Calculated properties

Formula; Theory; Density of electronic states g(E) within roughly 0.2 eV on either side of the Fermi level [states/eV per atom]; Mean Fermi speed [10⁵ m/s]
bcc Sb; PBEsol; 0.603; 14.57